Computed values

- GaN (space group P6₃mc), Se substituting for N at an a-type threading edge dislocation (TED), Burgers vector 1/3⟨11-20⟩, line along [0001], glide plane (1-100), core structure: 5/7 ring, one defect per 10.4 Å of line: r²SCAN shortest bond length of Se at the dislocation core in the +1 charge state 2.39 Å, Loewdin partial charge of the selenium atom at the dislocation core, for overall defect charge +1 -0.02 e, lowest-energy site to core center distance (q = +1) 3.5 Å, excess Voronoi volume of its most stable site in the clean dislocation core, for charge state +1 18.4 %